Computed values

Compound & Space group & Case & Theory & Remark & Result \\
\hline
In6WO12 & R-3 & +1% uniaxial strain along [1-100] & r²SCAN & - & strain energy per atom 0.546 meV atom⁻¹; axial stress under uniaxial loading (tensile positive) 1.588 GPa \\
VRuO$_{4}$ & Cmmm, #65 & ε$_{biax}$ = +1.5% in the (001) plane & PET-OMAD-S (machine-learned potential) & - & strain energy per atom 6.531 meV atom⁻¹; average in-plane stress (tensile positive) 6.802 GPa \\
Na$_{2}$FBr & Pmmn, #59 & ε$_{biax}$ = -1.6% in the (100) plane & CHGNet 0.3.0 (machine-learned potential) & - & strain energy per atom 2.035 meV atom⁻¹; average in-plane stress (tensile positive) -0.934 GPa \\
PbAg$_{2}$O$_{2}$ & C2/c, #15 & ε$_{biax}$ = +3% in the (001) plane & vdW-DF-cx & - & strain energy per atom 3.592 meV atom⁻¹; average in-plane stress (tensile positive) 1.125 GPa \\
Pb$_{3}$S$_{2}$Te & I4/mmm, #139 & ε_[001] = -0.5%, uniaxial & r2SCAN+rVV10 & - & strain energy per atom 0.303 meV atom⁻¹; axial stress under uniaxial loading (tensile positive) -0.677 GPa \\
B20 OsSi & - & ε$_{biax}$ = +2% in the (111) plane & GGA-PBE & - & strain energy per atom 15.20 meV atom⁻¹; average in-plane stress (tensile positive) 8.618 GPa \\
SnCdF$_{6}$ & R$\bar{3}$, #148 & ε$_{biax}$ = +4.5% in the (0001) plane, all other strains zero & PET-MAD-S 1.6 (machine-learned potential) & doubtful: it relaxed to a cell whose proportions differ from the given one's by over 8% & strain energy per atom 4.701 meV atom⁻¹; average in-plane stress (tensile positive) 0.895 GPa \\
SnTi$_{2}$Sr$_{3}$O$_{9}$ & P4/mmm, #123 & ε$_{biax}$ = +1.5% in the (001) plane & GGA-PBE & - & strain energy per atom 5.365 meV atom⁻¹; average in-plane stress (tensile positive) 4.600 GPa \\